Calculated properties

Calculations on InPtRuSc (F$\bar{4}$3m, no. 216) with r²SCAN yield a reflection dip wavelength λ$_{dip}$ of 530 nm and a reflectance R(λ$_{dip}$) of 43 %.

With r²SCAN, we obtain for LuAuSi (P-6m2) a reflection dip wavelength λ$_{dip}$ of 700 nm and a reflectance R(λ$_{dip}$) of 53 %.

Calculations on Rb3Ag2Br7 (I4/mmm) with r²SCAN+rVV10 yield a reflection dip wavelength λ$_{dip}$ of 450 nm and a reflectance R(λ$_{dip}$) of 1 %.

With r²SCAN, we obtain for Zn2SiAs3 (Imm2) a reflection dip wavelength λ$_{dip}$ of 520 nm and a reflectance R(λ$_{dip}$) of 27 %.

With r²SCAN, we obtain for ZrNaS$_{2}$ (R$\bar{3}$m, no. 166) a reflection dip wavelength λ$_{dip}$ of 640 nm and a reflectance R(λ$_{dip}$) of 7 %.

Calculations on Y3Mg3RhZn2 (P-62m) with r²SCAN yield a reflection dip wavelength λ$_{dip}$ of 420 nm and a reflectance R(λ$_{dip}$) of 42 %.

Calculations on Hf$_{4}$MgTe$_{8}$ (R$\bar{3}$m, no. 166) with r²SCAN+rVV10 yield a reflection dip wavelength λ$_{dip}$ of 460 nm and a reflectance R(λ$_{dip}$) of 23 %.

Calculations on SnAl$_{2}$Ir$_{2}$RhY$_{3}$ (Amm2, no. 38) with r²SCAN yield a reflection dip wavelength λ$_{dip}$ of 600 nm and a reflectance R(λ$_{dip}$) of 44 %.

Calculations on D03 Co$_{3}$Fe with r²SCAN yield a reflection dip wavelength λ$_{dip}$ of 450 nm and a reflectance R(λ$_{dip}$) of 50 %.

With r²SCAN, we obtain for AlMo$_{2}$V (Ama2, no. 40) a reflection dip wavelength λ$_{dip}$ of 400 nm and a reflectance R(λ$_{dip}$) of 56 %.

Calculations on Pd$_{3}$Mg$_{2}$Si$_{2}$ (R3m, no. 160) with r²SCAN yield a reflection dip wavelength λ$_{dip}$ of 440 nm and a reflectance R(λ$_{dip}$) of 19 %.

With r²SCAN, we obtain for SnRhNiTi (F$\bar{4}$3m, no. 216) a reflection dip wavelength λ$_{dip}$ of 730 nm and a reflectance R(λ$_{dip}$) of 43 %.

Calculations on Sc5Ag4Au (P4/mmm) with r²SCAN yield a reflection dip wavelength λ$_{dip}$ of 530 nm and a reflectance R(λ$_{dip}$) of 30 %.

Calculations on AlFe$_{4}$Zr (F$\bar{4}$3m, no. 216) with r²SCAN yield a reflection dip wavelength λ$_{dip}$ of 430 nm and a reflectance R(λ$_{dip}$) of 47 %.

Calculations on ScTi2Pd8 (C2/m) with r²SCAN yield a reflection dip wavelength λ$_{dip}$ of 500 nm and a reflectance R(λ$_{dip}$) of 53 %.

Calculations on NaZn13-type Co$_{13}$La with r²SCAN yield a reflection dip wavelength λ$_{dip}$ of 550 nm and a reflectance R(λ$_{dip}$) of 55 %.